At the r2SCAN with HSE06's shift level, amorphous Sb11Ge10Se67Te12 (remark: a learned potential made the glass; this method failed a lab check: Tauc gap, between like materials) shows a computed Tauc gap of 1.36 eV.
According to r2SCAN with HSE06's shift, glassy IGZO (Zn:In:Ga = 44:30:26) (remark: a learned potential made the glass) has a refractive index at 633 nm of 2.054.
At the r2SCAN level, amorphous Si92Ti8 oxide (remark: a learned potential made the glass) shows a formation energy of -2.922 eV/atom.
According to r2SCAN+rVV10, glassy Zr11.3Hf11Ti11O66.7 (remark: a learned potential made the glass) has a density of 6.345 g/cm³, a Young's modulus of 136 GPa, a mean coordination of the cations of 6.21, a mean bond length of 2.068 Å and a formation energy of -3.56 eV/atom.
At the r2SCAN with HSE06's shift level, glassy silicon-antimony-tellurium-selenium (12 at.% Si, 19 at.% Sb, 28 at.% Te and 41 at.% Se) (remark: a learned potential made the glass) shows a refractive index at 1550 nm of 3.161.
At the r2SCAN with HSE06's shift level, amorphous La44Zr26Al24Hf6 oxide (remark: a learned potential made the glass) shows a computed Tauc gap of 5.43 eV and a refractive index at 633 nm of 2.002.
According to r2SCAN+rVV10, glassy indium-germanium-tellurium (19 at.% In, 24 at.% Ge and 57 at.% Te) (remark: a learned potential made the glass) has a density of 5.684 g/cm³, a Young's modulus of 28.5 GPa, a mean coordination of 3.13, a mean bond length of 2.804 Å and a formation energy of -0.123 eV/atom.
According to r2SCAN, glassy Hf18.5Al7.3Y5.4La5.1O63.7 (remark: a learned potential made the glass) has a static dielectric constant of 17.8.